Calculated properties

MoCp2 adsorbed on Si-terminated tetragonal MoSi2(112) / rev-vdW-DF2 / minimum bond length from adsorbed-species molybdenum to surface silicon 2.45 angstrom / shortest adsorbate-surface Mo-Mo bond length 3.21 angstrom / minimum bond length from adsorbed-species carbon to surface silicon 2.06 angstrom / longest Mo-C bond length in the adsorbate 2.56 angstrom / longest C-C bond length in the adsorbate 1.48 angstrom
MoOBr2 on the Si-terminated (110) surface of Mo3Si / rev-vdW-DF2 / minimum bond length from adsorbed-species molybdenum to surface silicon 2.41 angstrom / shortest adsorbate-surface Mo-Mo bond length 2.71 angstrom / minimum bond length from adsorbed-species bromine to surface silicon 2.77 angstrom / minimum bond length from adsorbed-species bromine to surface molybdenum 2.82 angstrom / minimum bond length from adsorbed-species oxygen to surface silicon 1.74 angstrom / minimum bond length from adsorbed-species oxygen to surface molybdenum 2.18 angstrom
MoF2 on the Si-terminated (110) surface of Mo5Si3 / rev-vdW-DF2 / minimum bond length from adsorbed-species molybdenum to surface silicon 2.43 angstrom / shortest adsorbate-surface Mo-Mo bond length 2.89 angstrom / minimum bond length from adsorbed-species fluorine to surface molybdenum 2.11 angstrom / longest Mo-F bond length in the adsorbate 2.17 angstrom
MoO2 adsorbed on Mo(321) precovered with 16.2 Si per nm², 1.11 nm² cell / rev-vdW-DF2 (remark: the surface itself rearranges) / minimum bond length from adsorbed-species molybdenum to surface silicon 2.35 angstrom / shortest adsorbate-surface Mo-Mo bond length 3.40 angstrom / minimum bond length from adsorbed-species oxygen to surface silicon 1.72 angstrom / longest Mo-O bond length in the adsorbate 2.32 angstrom